ZrMo2NbN4 [No. 65], at the lattice parameters of ZrTi2NbN4 | PBE | DOS near EF (about ±0.2 eV) 0.603 states/eV per atom
Hg2SeTe [No. 156] | LDA | mean atomic volume 30.6 Å3/atom
LaAlO3 [No. 140], +1% isotropic strain within the (001) plane | PBE | out-of-plane strain normal to (001) -0.754 %
Eu2HgCd [No. 225] | PET-OMat-S (machine-learned potential) | mean atomic volume 30.0 Å3/atom